ScVF6 (Fm-3m); r2SCAN+U (remark: not an altermagnet); current spin polarization P (maximized over direction) 0.00 %; maximum altermagnetic splitting ΔE_max 0.00 eV; average altermagnetic spin splitting 0.000 eV
PdZrO3 (P-1); r²SCAN; density ρ 5.98 g/cm^3; decomposition energy (negative if stable) 218 meV atom⁻¹; atomization energy per atom 5.92 eV atom⁻¹
Ta2Co3Si (P63/mmc); r²SCAN; bulk modulus B_0 266 GPa
(NH4)2Rb3Al4TaF22 (P1); HSE06; calculated energy band gap 4.55 eV
MgIn2Ga (P2_1/m); r²SCAN; calculated energy band gap 0.00 eV
VWO4 (Cmmm); r2SCAN+U; calculated lowest direct bandgap 0.85 eV
LiMg8Mn2ScV3O15 (Cm); r2SCAN+U; E_form -2.74 eV atom⁻¹
MgAu (I4_1/amd), (114)-oriented surface; r²SCAN; surface energy 1.02 J m-2
Ga2V3S6 (P-3m1); r²SCAN; E_form -1.06 eV atom⁻¹
PtAlNbO6 (P2/m); r²SCAN; density ρ 7.36 g/cm^3; decomposition energy (negative if stable) 20 meV atom⁻¹; atomization energy per atom 5.89 eV atom⁻¹
ZrTa5C2 (P-6m2); r²SCAN; net spin moment 0.00 μB/atom
HfAl4 (P4/nmm), no spin; r²SCAN; volume per atom 17.6 Å3/atom
AgMo(PO4)F2 (P-1); r2SCAN+rVV10; calculated lowest direct bandgap 0.78 eV
Ru; r²SCAN; elastic shear modulus 209 GPa; tensile modulus 520 GPa; vs experiment: shear modulus 170 GPa (hexagonal, 293 K), Young's modulus 414 GPa (static)
Be15SiB2C6 (Pmmn); r²SCAN; bulk modulus B_0 194 GPa
Mo4CH2 (Pbam), (111)-oriented surface; PBEsol; surface energy 2.80 J m-2
PdTiO2 (P-3m1); r2SCAN+U (remark: the magnetic order is undecided); net spin moment 0.11 μB/atom
GaSi3 (P-3m1), no spin; r²SCAN; volume per atom 20.0 Å3/atom
C40 NbGe2, (10-11)-oriented surface; r²SCAN; workfunction 4.56 eV
Hf6FeSb2 (P-62m); r²SCAN; largest atomic magnetic moment 1.61 μ_B; saturation magnetization 0.00 T; Fermi-level spin polarization magnitude 0.00 %; min(E_non-FM) − E_FM -4 meV per magnetic atom
Y3ThH6 (R-3m); r2SCANh; volume per atom 13.9 Å3/atom
WRe3N (P6_3mc); r²SCAN; calculated energy band gap 0.00 eV
CuAuGa2Al2 (P4mm); r²SCAN; E_form -0.25 eV atom⁻¹
MoNi2Si2 (R-3m); r²SCAN; density ρ 7.30 g/cm^3; decomposition energy (negative if stable) 252 meV atom⁻¹; atomization energy per atom 5.11 eV atom⁻¹; density of states at the Fermi level 0.38 per eV per atom